According to r²SCAN, Reuss's bound at 300 K, Sc5GeS5 [C2/m] has a r2SCAN-calculated K_Reuss at 300 K of 79.4 GPa.

According to r²SCAN+rVV10, BeCdP4Sn2 [I-4] has a ρ of 4.49 g/cm³, an E_hull (compound itself excluded from the hull) of 24 meV/atom and a cohesion energy of 3.50 eV atom⁻¹.